Simulation summary

* vacuum-separated HfO2 (110) slab containing 8 cation layers and constructed from the monoclinic structure (space group P21/c), with 3 adsorbed HCl per face in a 38 Å² surface unit cell: PBEsol on r²SCAN+rVV10 geometries (remark: not checked against measurements; some molecules are loosely bound and turn easily; sensitive to the arrangement of H) magnitude of the difference between its faces' vacuum levels 0.05 eV
* unsupported 2-cation-layer (010) slab cleaved from ferroelectric o-ZrO2 (Pca21), polar axis ∥ c, double-sided H2O adsorption at 2 per 27 Å² per face: PBEsol on r²SCAN+rVV10 geometries (remark: not checked against measurements; sensitive to the arrangement of H) magnitude of the difference between its faces' vacuum levels 0.00 eV